* Y6C2O2N (C2/m, monoclinic), (001)-oriented surface: r²SCAN surface energy σ 1.30 J/m2
* In2Sc4O9 (P-1, triclinic): r2SCAN+rVV10 cell volume per atom 11.9 Å³/atom